Computed values

Compound  Space group  System  Theory  Remark  Surface formation energy [J/m2]
SnInZnSb3  P3m1, #156  (0001) surface plane  r²SCAN  -  0.37
Pd12VY3  Im-3m, #229  (210) surface plane  r²SCAN  -  1.80
V3Zn2N  P4132  (111) surface  r²SCAN  -  2.58
AuPtDy  Cmcm, #63  (130) surface plane  r²SCAN  -  1.05
Fe24AsSe3S20  Cmm2, #35  (001) surface plane  r²SCAN  -  0.04
Mn4Co2CdLiS8  P-42m, #111  (001) surface plane  r²SCAN  -  0.86
Al3MnHf2  R-3m, #166  (21-31) surface plane  r²SCAN  -  2.03
RuCo3Mn3Hf  R-3m, #166  (01-12) surface plane  r²SCAN  -  2.46
Sn2InV9  P4/mmm, #123  (111) surface plane  r²SCAN  -  1.79
Zr2CN4  P63/mmc, #194  (10-10) surface plane  r²SCAN  -  1.06
beta-zirconium molybdate  -  (22-1) surface plane  r²SCAN  perhaps lowered by a distortion  0.64
Nb3MnSe8  R3m, #160  (10-14) surface plane  r²SCAN+rVV10  may be polar  0.54
Cs2CaTe2  Ibam  (110) surface  r²SCAN  -  0.19
Cs9TaAs8I6  P4  (210) surface  r²SCAN+rVV10  -  0.23
Sn2Ti6O  I4/mmm, #139  (101) surface plane  r²SCAN  -  1.38
SiB5C  Cm, #8  (111) surface plane  r²SCAN  may be polar  2.56
InPd4Mn3  Pmma, #51  (100) surface plane  r²SCAN  -  1.38
germanium diiodide (GeI2)  Fd-3m, #227  (111) surface plane  r²SCAN  -  0.07
Ir9Te2  P-31m, #162  (0001) surface plane  r²SCAN  -  0.01
Al4CrC4  P21/m, #11  (001) surface plane  GGA-PBEsol  -  1.16
RuTa2Si  P42/n, #86  (001) surface plane  r²SCAN  -  2.62
BeH5B  I212121, #24  (011) surface plane  r²SCAN  -  0.25
CuFe3O6  Ia-3  (100) surface  r²SCAN+U  -  1.61
Ca3LaNi2Co2N4  P-4  (112) surface  r²SCAN  -  1.34